r²SCAN+D4 predicts that In3Ga2P4Sb (R3m) (+0.8% biaxial strain in the (0001) plane) has an energy relative to the unstrained cell of 1.372 meV/atom and a mean in-plane stress, positive in tension of 1.088 GPa.

GGA-PBEsol gives FrNa2AsS4 (I-42m, no. 121) (+1.5% (100) biaxial strain) an energy relative to the unstrained cell of 1.408 meV/atom and a mean in-plane stress, positive in tension of 0.511 GPa.

PET-OMat-S (machine-learned potential) predicts that PbSi4C (Imm2) (-2.4% uniaxial strain along [010]) has an energy relative to the unstrained cell of 4.039 meV/atom and a uniaxial stress, positive in tension of -2.770 GPa.

PBEsol+D4 predicts that BrCl (Cmcm) (+1% biaxial strain in the (100) plane, other dimensions held) (remark: doubtful: it relaxed to a cell whose proportions differ from the given one's by over 8%) has an energy relative to the unstrained cell of 0.593 meV/atom and a mean in-plane stress, positive in tension of 0.340 GPa.

r²SCAN predicts that ZnAlPSe (R3m) (+1.6% biaxial strain in the (0001) plane) has an energy relative to the unstrained cell of 5.575 meV/atom and a mean in-plane stress, positive in tension of 2.598 GPa.

r²SCAN predicts that HgTl2PbCl4 (C2/m, no. 12) (-1% (100) biaxial strain) has an energy relative to the unstrained cell of 0.477 meV/atom and a mean in-plane stress, positive in tension of -0.246 GPa.

GGA-PBEsol predicts that antiperovskite Ca3SnO ((111) in-plane biaxial strain of +1.5%, no out-of-plane cell relaxation) has an energy relative to the unstrained cell of 4.591 meV/atom and a mean in-plane stress, positive in tension of 2.179 GPa.

WC predicts that Li2TlAsI6 (R-3, no. 148) (+2% strain applied along the [0001] axis) has an energy relative to the unstrained cell of 0.555 meV/atom and a uniaxial stress, positive in tension of 0.261 GPa.

r²SCAN+D4 gives Rb2K3AgO2Te (Pmm2, no. 25) (+3% (100) biaxial strain) an energy relative to the unstrained cell of 8.724 meV/atom and a mean in-plane stress, positive in tension of 1.386 GPa.

GGA-PBEsol predicts that A-type yttrium oxide (+1.5% strain applied along the [1-100] axis) has an energy relative to the unstrained cell of 0.665 meV/atom and a uniaxial stress, positive in tension of 1.099 GPa.

r²SCAN predicts that indium vanadate (InVO4) (Cmcm, no. 63) ((100) in-plane biaxial strain of +1.5%, no out-of-plane cell relaxation) has an energy relative to the unstrained cell of 3.151 meV/atom and a mean in-plane stress, positive in tension of 2.421 GPa.

Stillinger-Weber (force field) predicts that Zn2SeTe (R3m) (+1% biaxial strain in the (0001) plane) has an energy relative to the unstrained cell of 2.307 meV/atom and a mean in-plane stress, positive in tension of 1.392 GPa.

GGA-PBEsol gives Ge5SSe2Te2 (R3m, no. 160) (-1% (0001) biaxial strain) an energy relative to the unstrained cell of 1.526 meV/atom and a mean in-plane stress, positive in tension of -1.096 GPa.

PET-OMat-S (machine-learned potential) predicts that zinc-blende beryllium sulfide (+1% (110) biaxial strain) has an energy relative to the unstrained cell of 1.947 meV/atom and a mean in-plane stress, positive in tension of 2.098 GPa.

r²SCAN+rVV10+SOC gives α-molybdenum ditelluride (+1% strain applied along the [0001] axis) an energy relative to the unstrained cell of 0.316 meV/atom and a uniaxial stress, positive in tension of 0.385 GPa.

vdW-DF2 predicts that GaAl2B2Sb5 (R3m, no. 160) (-1.5% strain applied along the [0001] axis) has an energy relative to the unstrained cell of 2.072 meV/atom and a uniaxial stress, positive in tension of -1.613 GPa.